{"formula": "BaNi3Ge2", "sg": "P63/mmc, hexagonal", "case": "germanium-site indium (In_{Ge}), site fraction 1/12", "xc": "PET-OMat-S (machine-learned potential)", "energy of substitution [eV]": 0.9}
{"formula": "LaAgInGa(110)", "sg": "F-43m, cubic", "case": "slab thickness = 10.0 Å", "xc": "DFT (PBEsol)", "work function Φ [eV]": 3.7}
{"formula": "SrPdZnSn2", "case": "film with its surfaces parallel to the (100) planes, thickness: approx. 9 Å, indexing: ordered cell, substitution: Ni for outermost Pd", "xc": "HSE12s+SOC", "work function Φ [eV]": 3.8}
{"formula": "Ta3Ru", "sg": "Pm-3n", "case": "Pd substituting for Ru, 1 in 8", "xc": "AM05", "remark": "doubtful: it includes the strain energy of another functional's geometry", "energy of substitution [eV]": 0.2}
{"formula": "VTaMo2O10", "sg": "P4mm, tetragonal", "xc": "HSE06 hybrid DFT", "largest atomic spin magnetic moment [μB]": 0.832}
{"formula": "alpha-uranium trioxide", "sg": "P-3m1, trigonal", "case": "neutral uranium vacancy (V_{U}), 36-atom supercell", "xc": "r2SCAN meta-GGA", "net μ_spin per cell [μB]": 5.999, "largest atomic spin magnetic moment [μB]": 0.614}
{"formula": "BaPt2Al2", "sg": "P4/nmm, tetragonal", "xc": "HSE03+SOC", "theoretical electronic band gap [eV]": 0.0}
{"formula": "MgLa2Sn8", "sg": "P4/mmm, tetragonal", "case": "neutral interstitial hydrogen (H_{i}), 33-atom supercell, referenced to the pure elements", "xc": "DFT (PBEsol)", "remark": "doubtful", "formation energy [eV]": 0.4}
{"formula": "In6GaN7", "sg": "Imm2, orthorhombic", "case": "neutral interstitial indium (In_{i}), 28-atom supercell", "xc": "r2SCAN meta-GGA", "largest host-atom relaxation distance [Å]": 1.003}
{"formula": "MgV2O4", "sg": "I41/amd, tetragonal", "case": "vanadium-site manganese (Mn_{V}), site fraction 1/8", "xc": "SCAN+rVV10", "remark": "not the ground state", "electronic DOS in a window of about ±0.4 eV centered on the Fermi energy [states/eV per atom]": 0.353, "spin polarization around the Fermi energy [%]": 99.89, "net μ_spin per cell [μB]": 18, "largest atomic spin magnetic moment [μB]": 4.070}
{"formula": "Pd13Au3", "sg": "Amm2, orthorhombic", "case": "palladium-site zinc (Zn_{Pd}) (site 1 of 7), site fraction 1/26", "xc": "DFT (PBEsol)", "lattice parameter a [Å]": 7.754, "unit-cell parameter b [Å]": 7.856, "c-axis length [Å]": 7.859, "average bond length at the dopant site (12 nearest neighbors) [Å]": 2.732, "lattice volume change on a per-atom basis [%]": -0.314}
{"formula": "Ti2V2GeSi", "sg": "P4mm, tetragonal", "case": "vanadium-site zirconium (Zr_{V}), site fraction 1/8", "xc": "PET-OMat-S (machine-learned potential)", "energy of substitution [eV]": 0.8}
{"formula": "CaSb2F12", "sg": "C2", "case": "sheet, 1 layer", "xc": "rVV10", "conduction band minimum below the vacuum level [eV]": 6.3}
{"formula": "Hf2Zr2Nb3N7(100)", "sg": "C2/m, monoclinic", "case": "slab thickness = 9.9 Å", "xc": "TM", "work function Φ [eV]": 3.2}
{"formula": "MgTi4N5(001)", "sg": "Immm, orthorhombic", "case": "slab thickness = 7.5 Å", "xc": "DFT (PBEsol)", "electronic DOS in a window of about ±0.2 eV centered on the Fermi energy [states/eV per atom]": 0.576}
{"formula": "Mg2YSc3Pd6", "sg": "I4mm, tetragonal", "xc": "r2SCAN meta-GGA", "electronic DOS in a window of about ±0.4 eV centered on the Fermi energy [states/eV per atom]": 0.492, "shear modulus (VRH average) [GPa]": 35.33, "Young's modulus E in the Hill approximation [GPa]": 95.51, "energy of mixing ΔE_mix (reference states: MgSc2Pd3 and MgY2Pd3, both in space group P4/mmm) [meV per atom]": 11.28, "Poisson's ratio (Voigt–Reuss–Hill average)": 0.352, "polycrystalline longitudinal elastic wave velocity v_l [km/s]": 4.674}